First-principles data

compound, symmetry, system, method, remark, energy relative to the rutile structure [meV/atom]
anatase TiO2, I41/amd, -, rSCAN, -, -9.07
rutile GeO2, -, started as Pnnm, LDA (VWN), doubtful: it includes the strain energy of another functional's geometry, -0.01